When Y₂CoAgO₆ [R3̄, #148] (on the lattice of Y2CoCuO6) is calculated with HSE06 (remark: doubtful), the calculated electronic band gap is 1.71 eV. When MnNi₅Al [P4/mmm, #123] is calculated with rev-vdW-DF2 (remark: not the ground state), the calculated electronic band gap is 0.00 eV. We ran r2SCAN+D3(BJ) on C₈H₆N₂O₂S₄ [P1̄, #2] (at 1.5 GPa) and found that its calculated electronic band gap is 1.10 eV. When ZnMnO₂F₂ [Cmmm, #65] is calculated with HSE06, the magnetic moment per atom is 0.50 μB per atom. When Sc₃InAl₂N₆ [Amm2, #38] is calculated with PBEsol, the volume per atom is 10.6 Å3/atom. When Hg2Cd3S4Se [I-4m2] is calculated with sX-LDA, the calculated electronic band gap is 0.94 eV. When TiAsS₄ [P2/m, #10] is calculated with r2SCAN+D3(BJ), the reflectivity at 589 nm is 27.54 %, the index of refraction at 589 nm is 2.574, the extinction coefficient κ (λ = 589 nm) is 1.198, the index of refraction at 193 nm is 1.619 and the extinction coefficient κ (λ = 193 nm) is 2.771. We ran PBEsol on La₂Y₄Li₅Cd [I4/mmm, #139] and found that its ΔEf is 0.05 eV/atom.